Crystal  Symmetry  System  Method  Density of states within about 0.2 eV of the Fermi level [states/eV per atom]  Energy relative to the unstrained cell [meV/atom]  Uniaxial stress, positive in tension [GPa]
Ti3Ru2Cu  P4/mmm  uniaxial strain ∥ [001]: +2.4%, transverse dimensions constant  r2SCAN meta-GGA  0.658  5.828  5.813